DFT results

KF in Fm-3m / r2SCAN / electronic permittivity by r2SCAN 1.95; vs experimental value: electronic permittivity = 1.85
ZrTiO4 in Pnc2 / r2SCAN / electronic permittivity by r2SCAN 5.44